First-principles data

Task: estimate the rev-vdW-DF2 result for an ordered monolayer of the phosphonic acid C6H7O3P (R-PO(OH)2 → RPO3H* + ½ H2, R = phenyl) on (100) face of bare copper (molecular coverage 5.26 nm⁻², 2 per periodic cell) (remark: not checked against measurements; a proton has passed between the heads, so the equation gives their average form).
Answer: monolayer formation energy per molecule from the uncoated substrate and the vapor (negative values favorable) -1.69 eV and reaction energy per unit area relative to the uncoated surface and gas-phase molecules (negative = favorable) -8.9 eV/nm²